Simulation summary

Ba4PtO6 (R-3c), at 300 K | r²SCAN | lattice heat conductivity: 2.8 W/(m·K) | isotopically pure lattice thermal conductivity: 2.8 W/(m·K) | κL at 100 nm grain size: 2.1 W/(m·K) | phononic thermal diffusivity: 1.4 mm²/s | volumetric specific heat at constant volume: 2.05 MJ/(m³ K) | heat-capacity-weighted anharmonic linewidth-to-frequency ratio in percent: 2.2
Bi2GeO5 (Cmc21) | r²SCAN | mass-specific heat capacity at 300 K: 0.282 kJ/(kg K)
ZnP (P-1), at T = 300 K | r²SCAN | cubic anharmonicity of the forces at classical thermal amplitudes as a percentage of the harmonic term: 21 | percent 4-phonon contribution to τ⁻¹ of heat-carrying phonons: 23 | percentage contribution of tunneling to thermal conductivity: 1
PbAgPr (P63mc), electrons as charge carriers | r2SCAN + spin-orbit coupling (remark: The undoped crystal's own electrons and holes change the coefficient by 10 μV/K or more up to 10²¹ per cm³ at 300 K, up to 10²¹ at 600 K and up to 10²¹ at 900 K, and the second set's often at heavier doping and lower temperature too. Those values hang on the overlap, and on giving electrons and holes the same relaxation time. r2SCAN can close a real gap. In the DFT code and without spin-orbit coupling, HSE06 gives these bands no gap) | maximum power factor per unit relaxation time (PF/τ) at 300 K: 4.7 ×10¹⁰ W/(m K² s) | maximum power factor per unit relaxation time (PF/τ) at 600 K: 13 ×10¹⁰ W/(m K² s) | maximum power factor per unit relaxation time (PF/τ) at 900 K: 19 ×10¹⁰ W/(m K² s)
Ti5P3 (P63/mcm) | r²SCAN | Ti root mean square displacement (1D RMSD) at 298 K: 0.072 Å | P root mean square displacement (1D RMSD) at 298 K: 0.069 Å
AgBaAsS3 (C2/m) | r2SCAN+rVV10 and r2SCAN | frequency of the most intense IR-active phonon: 397 1/cm | maximum IR mode intensity: 402 km/mol | sum of IR intensities: 1731 km/mol | largest ωLO among the polar modes: 426 1/cm
SnZn2Te4 (P-42m) | r2SCAN+rVV10 | mean on-site force constant Φii of Zn: 82 N/m | mean on-site force constant Φii of Sn: 147 N/m | mean on-site force constant Φii of Te: 102 N/m
NiSO4·H2O (C2/c) | r2SCAN+U | shortest H–O distance: 0.99 Å | shortest S–O distance: 1.47 Å | shortest Ni–O distance: 2.04 Å